[r2SCAN] SrSi2S5 (I-42d): E_f = -1.23 eV/atom
[r2SCAN] LiSn2Te3 (C2/c, #15): E_f = -0.46 eV/atom
[r2SCAN] NaAgBi2O4 (C2): E_f = -1.13 eV/atom
[r2SCAN] K3SbS2F4 (P1, #1): E_f = -2.13 eV/atom
[r2SCAN] Pt2BiSb (P-6m2, #187): E_f = -0.34 eV/atom
[r²SCAN+rVV10] PmTeCl (P4/nmm, #129): E_f = -2.21 eV/atom
[r²SCAN+rVV10] Mg2Al2SbN5 (Pna21, #33): E_f = -1.00 eV/atom
[r²SCAN+U] Mn3O4(OH)2 (C2, #5): E_f = -1.72 eV/atom